Calculated properties

formula	symmetry	system	functional	result	measured
La4Bi3Te	I4/mmm	Pb substituting for Bi (site 2 of 2), 16.7% Pb	rVV10	density of states within about 0.4 eV of the Fermi level 0.317 states/eV per atom	-
In3Se4	#166	point defect Ti_In (3-fold site), 1 of 12 replaced	PBEsol+DMFT	largest lasting moment of a d shell in the paramagnet 0.333 μB; largest instantaneous moment of a d shell 1.514 μB	-
Y2CI2	-	point defect Hf_Y in a sheet, 1 of 14 replaced	r²SCAN	calculated widest gap near the Fermi level 0.858 eV; calculated gap between filled and empty levels 0.000 eV	-
Rh5Sn	#65	neutral point defect V_Sn, supercell of 36 atoms	HSE06	density of states within about 0.4 eV of the Fermi level 0.814 states/eV per atom	-
karrooite (MgTi2O5)	-	point defect Ir_Ti, 1 of 12 replaced	DSH	calculated widest gap near the Fermi level 3.409 eV; calculated gap between filled and empty levels 3.409 eV; net spin moment of the cell 1 μB; largest spin moment on one atom 0.722 μB	undoped MgTi2O5 (Cmcm): band gap = 3.6 eV (298 K)
Hf3Te2	I4/mmm	Mo substituting for Hf (13-fold site), 1 in 15	HSE06+D3(BJ)	substitution energy 1.59 eV	-
Ir2Bi2TeS	#4	-	M06-HF	calculated band gap 5.00 eV	-
CaThI6	#12	two-dimensional (2D) nanosheet, 1-layer slab	HSE06+D3(BJ)	calculated smallest direct gap 3.735 eV	-
PdCuIn4	I422	neutral N interstitial, 24-atom cell, from the pure elements	PET-OMAD-S (machine-learned potential)	formation energy 1.14 eV	-
PbSn2SSe2	#139	neutral point defect V_Se, 30-atom cell, chemical potentials of the pure elements	PBEsol	formation energy 2.05 eV	-
Sn2GeSi	#122	(1 1 0) face, 6.4 Å layer with hydrogen surface passivation	MS1	electron affinity 3.30 eV	-
BaSr2La4O9	#146	-	r²SCAN	formation energy -3.37 eV/atom	-